DFT results

## copper gold germanide (Cu$_{4}$Au$_{7}$Ge) (P4/mmm, tetragonal)
r²SCAN results
shear modulus G: 22 GPa
elastic modulus: 62 GPa

## Zr3O3N2 (Cmcm)
r²SCAN results
shear modulus G: 74 GPa
elastic modulus: 196 GPa

## lithium vanadium oxide (Li$_{2}$VO$_{3}$) (C2/c, monoclinic)
r2SCAN+U results
shear modulus G: 48 GPa
elastic modulus: 122 GPa

## lanthanum boride (LaB) (Cmcm, orthorhombic)
r2SCAN+rVV10 results
shear modulus G: 20 GPa
elastic modulus: 52 GPa

## MgAl$_{2}$SiP$_{4}$ (Pmc2$_{1}$, orthorhombic)
r2SCAN+rVV10 results
shear modulus G: 44 GPa
elastic modulus: 112 GPa

## Sc-Ni-Al compound Sc$_{2}$NiAl (Fm$\bar{3}$m, cubic)
r²SCAN results
shear modulus G: 43 GPa
elastic modulus: 112 GPa

## SmEr$_{9}$Bi$_{2}$Pt$_{2}$Sn$_{7}$Ge$_{3}$O$_{42}$ (P$\bar{3}$m1, trigonal)
r²SCAN results
shear modulus G: 105 GPa
elastic modulus: 268 GPa

## ordered Rb$_{1.5}$K$_{0.5}$LiFeF$_{6}$ (R3m, rhombohedral)
r²SCAN results
shear modulus G: 25 GPa
elastic modulus: 64 GPa

## PbGa$_{2}$Al$_{3}$TaO$_{11}$ (P6$_{3}$mc, hexagonal)
r²SCAN results
shear modulus G: 72 GPa
elastic modulus: 189 GPa

## AcHO (P4/nmm)
r²SCAN results
shear modulus G: 27 GPa
elastic modulus: 71 GPa

## CaSb$_{2}$S$_{4}$ (C2/m, monoclinic)
r2SCAN+rVV10 results
shear modulus G: 12 GPa
elastic modulus: 31 GPa

## GeSbSe (C2/m, monoclinic)
r2SCAN+rVV10 results
shear modulus G: 15 GPa
elastic modulus: 38 GPa

## hafnium tin sulfide (HfSn$_{2}$S$_{4}$) (Pnma, orthorhombic)
r2SCAN+rVV10 results
shear modulus G: 23 GPa
elastic modulus: 57 GPa

## AgCuGa$_{2}$Te$_{2}$Se$_{2}$ (C2, monoclinic)
r2SCAN+rVV10 results
shear modulus G: 22 GPa
elastic modulus: 59 GPa

## nickel manganese oxide (Ni$_{2}$MnO$_{3}$) (P$\bar{3}$m1, trigonal)
r²SCAN results
shear modulus G: 86 GPa
elastic modulus: 225 GPa

## LaZnGa2AlP4O (P3m1)
PBEsol results
shear modulus G: 51 GPa
elastic modulus: 127 GPa